Simulation summary

* Ca2Au3Ga (space group Pmm2): HSE06 hybrid DFT enthalpy of formation -0.67 eV atom⁻¹